According to rev-vdW-DF2 on r2SCAN+rVV10 geometries, one H2 molecule in phosphosilicate glass (PSG) with P:Si = 1:8 (Si32P4O74 model) (site of lowest insertion energy in one supercell, nearest atom of the unperturbed glass 2.94 Å from its center, tightest contact H–O 2.75 Å) (remark: not checked against measurements; the glass is a bond-switching model) has a solution energy (from the free gas, negative if bound) of -0.14 eV. At the PBEsol on rescaled r2SCAN geometries level, Cl bound to the Zr vacancy in zirconium nitride (ZrN) (space group Fm-3m) (Cl coordination: 6 N + 4 Zr, incl. E_f of the Zr vacancy, μ_Cl from Cl2(g), μ_Zr from elemental Zr) (remark: not checked against measurements) shows a solution energy (without zero-point energy) of 6.33 eV and a solution energy (with zero-point energy from r2SCAN) of 6.36 eV. According to RPBE on r2SCAN geometries, ruthenium incorporated on the tantalum sublattice in tantalum carbide (TaC) (space group Fm-3m) (remark: not checked against measurements) has a solution energy (against bulk Ru and bulk Ta) of 3.11 eV. At the DFT (r2SCAN) level, an extra Na atom in amorphous Ta4N5 (relaxed from the largest voids, mean over sites) (remark: not checked against measurements; a learned potential made the glass; the glass settled further at some sites) shows a solution energy (against bulk Na) of 0.05 eV. At the DFT (r2SCAN) level, an extra Cs atom in OSG (SiCOH) in which one quarter of the bridges are CH2 (defect charge +1, E_F at mid-gap, mean over cells (lowest-energy site in each)) (remark: not checked against measurements; the glass is a bond-switching model) shows a solution energy (against bulk Cs) of -1.80 eV and a solution energy (against a free Cs atom) of -2.48 eV. According to RPBE on r2SCAN geometries, aluminum incorporated on the niobium sublattice in Nb4N3 (space group I4/mmm) (most stable of the symmetry-inequivalent sites, chemical-potential limits from the pure elements or the onset of spontaneous vacancies, other compounds neglected) (remark: not checked against measurements) has a solution energy (Nb-rich, Al from bulk Al) of 0.76 eV and a solution energy (N-rich, Al from bulk Al) of -0.61 eV. At the HSE06 on r2SCAN geometries level, a single interstitial Ge atom in a-Si3N4 (defect charge +4, E_F at mid-gap, mean over cells (lowest-energy site in each)) (remark: not checked against measurements; a learned potential made the glass; the guest binds to a flaw of the glass in some cells) shows a solution energy (against a free Ge atom) of 2.51 eV. According to DD-PBE0 on r2SCAN geometries, an interstitial Sn atom in sp²-bonded a-BN (defect charge +1, E_F at mid-gap, mean over cells (lowest-energy site in each)) (remark: not checked against measurements; the glass is a bond-switching model; the glass settled further in some cells; charge or spin leaves the guest in some cells; this method may prefer other sites) has a solution energy (against a free Sn atom) of -2.31 eV. According to PBEsol on rescaled r2SCAN geometries, vacancy-trapped carbon in titanium (Ti) (space group P63/mmc) (C coordinated by 6 Ti, vacancy formation energy included, C referenced to diamond) (remark: not checked against measurements; a site further from the vacancy may bind it more) has a solution energy (without zero-point energy) of 0.57 eV. According to PBE0-D3(BJ) on r2SCAN+rVV10 geometries, one H2 molecule in a-SiOₓ (x = 1.75, Si40O70 model) (site of lowest insertion energy in one supercell, nearest atom of the unperturbed glass 3.07 Å from its center, tightest contact H–O 2.85 Å) (remark: not checked against measurements; the glass is a bond-switching model) has a solution energy (from the free gas, negative if bound) of -0.15 eV. According to DFT (r2SCAN), Fe on Ni's site in NiSi (space group Pnma) (rich limits set by the pure elements or spontaneous vacancies, ignoring other compounds) (remark: not checked against measurements) has a solution energy (Ni-rich, Fe from bulk Fe) of 0.55 eV and a solution energy (Si-rich, Fe from bulk Fe) of -0.40 eV. At the DFT (r2SCAN) level, N bound to the Si vacancy in titanium monosilicide (TiSi) (space group Pnma) (N coordinated by 5 Ti, vacancy formation energy included, N from NH3 releasing H2, removed Si referenced to elemental Si) (remark: not checked against measurements) shows a solution energy (without zero-point energy) of 1.71 eV and a solution energy (with zero-point energy) of 1.27 eV.